Calculated properties

In experiments on Ge (diamond cubic, Fd-3m), the vacancy formation energy is 2 eV (approximate, charged vacancies, quenching). Calculations on the point defect V_Ge⁰ in Ge (I4₁/amd) (referenced to the elemental phases, 32 atoms per supercell, biaxial ε_∥ = +0.5% in (001)) with Tersoff (force field) yield an energy of formation of 3.6 eV.
Calculations on the point defect V_O⁰ in cuprite-type Au₂O (in the gold-rich limit, using a cell of 24 atoms) with r²SCAN yield an energy of formation of 0.3 eV.